{"compound": "F7 In1 Pb1", "space_group": "P2₁", "method": "r2SCAN+rVV10", "separation ΔE between the top valence band and the next lower band at the hole band edge [eV]": 0.21, "closest approach in energy of the next band to the lowest conduction band in the vicinity of the CBM [eV]": 2.43, "smallest energy separation to the next band among states near the valence band maximum [eV]": 0.00, "splitting between the spin-up and spin-down conduction band minima [eV]": 0.00, "absolute VBM offset between spin channels [eV]": 0.00}